Computed values

- AuCuGaAl (space group Cmme), on the lattice of IrCuGaAl: vdW-DF3-opt1 electronic density of states near the Fermi level (within about 0.2 eV) 0.381 states/eV per atom
- Mg2Sc2MoWO8 (space group C2/m), at 15 GPa: hybrid DFT (HSE06) (remark: not the ground state) total magnetic moment per atom 0.00 μB/atom
- Al4CdAs4S (space group R3m), -0.5% biaxial strain in the (10-10) plane: SevenNet-l3i5 (machine-learned potential) volume per atom 23.8 Å3/atom
- RhWO4 (space group Cmmm): PET-OMat-S (machine-learned potential) (remark: doubtful: it relaxed to a cell whose proportions differ from the given one's by over 8%) isotropic shear modulus μ (Hill approximation) 91.74 GPa, Young's modulus (Voigt–Reuss–Hill average) 242.6 GPa, Γ-point frequency of the computational cell's topmost phonon branch 787.9 cm⁻¹, Poisson's ratio (Hill) 0.322, longitudinal acoustic velocity (polycrystalline average) 6.403 km s⁻¹, polycrystalline transverse sound velocity 3.281 km s⁻¹
- LiInK2TeSe (space group I2_12_12_1), on the lattice of K2NaLiTeSe: BEEF-vdW electronic density of states near the Fermi level (within about 0.4 eV) 0.178 states/eV per atom
- SnSi2CGe2 (space group Imm2): PET-MAD-S 1.6 (machine-learned potential) isotropic shear modulus μ (Hill approximation) 52.20 GPa, Young's modulus (Voigt–Reuss–Hill average) 132.1 GPa, Poisson's ratio (Hill) 0.265, calculated Vickers hardness (empirical relation) 7.882 GPa, longitudinal acoustic velocity (polycrystalline average) 5.824 km s⁻¹, polycrystalline transverse sound velocity 3.292 km s⁻¹
- Pd3Al (space group R-3m): BEEF-vdW electronic density of states near the Fermi level (within about 0.4 eV) 0.768 states/eV per atom
- AgLuCs2Br6 (space group Fm-3m): DFT (PBEsol) ΔEf -1.69 eV atom⁻¹
- ordered Ba0.5Ca0.5AgSn (space group Imm2), -2.25% biaxial strain in the (100) plane, other dimensions held: MACE-MPA-0 (machine-learned potential) (remark: without LO-TO splitting) top zone-centre optical mode 140 cm⁻¹
- Al3N2P (space group I-4m2), on the lattice of Ga3N2P: DFT (r2SCAN) lowest zone-centre optic mode frequency (negative when imaginary) 191.1 cm⁻¹
- Ta2Mg2O7 (space group C2/m): hybrid DFT (HSE06) calculated direct band gap 5.668 eV
- gallium antimonide (space group Fm-3m): r2SCAN+rVV10 (remark: doubtful: it includes the strain energy of another functional's geometry) total energy per atom referenced to the zinc-blende (B3) structure 255.0 meV/atom